DFT results

- D022 Al₃Ta: GGA-PBEsol density of states within about 0.2 eV of the Fermi level 0.169 states/eV per atom, mean Fermi velocity 3.278 10⁵ m/s, shear modulus (Hill average) 109.4 GPa, Young's modulus (Hill average) 260.0 GPa, elastic constant C11 259.4 GPa, elastic constant C12 103.3 GPa
- Rh₅Hf (No. 65), (001) in-plane biaxial strain of +1%: r²SCAN density of states within about 0.2 eV of the Fermi level 1.108 states/eV per atom, energy relative to the unstrained cell 3.315 meV/atom, mean in-plane stress, positive in tension 3.504 GPa
- Al₃NiCu₂ (No. 123), constrained to the Ru₂NiAl₃ lattice: GGA-PBEsol density of states within about 0.2 eV of the Fermi level 0.216 states/eV per atom
- V₂NbTaC₃ (No. 160): MS-PBEl density of states within about 0.2 eV of the Fermi level 0.524 states/eV per atom
- Ta₂HfC (No. 65), [100] axis strained uniaxially by +1%: DFT-LDA density of states within about 0.2 eV of the Fermi level 0.510 states/eV per atom, mean Fermi velocity 4.087 10⁵ m/s
- InPt₆Ni (No. 123): MGGAC density of states within about 0.2 eV of the Fermi level 1.164 states/eV per atom
- ZrHf₂Se₄Te₂ (No. 164), (0001) in-plane biaxial strain of +0.5%: DFT-LDA density of states within about 0.2 eV of the Fermi level 0.180 states/eV per atom
- Ag₂Au₅Mg (No. 139): LAK density of states within about 0.2 eV of the Fermi level 0.272 states/eV per atom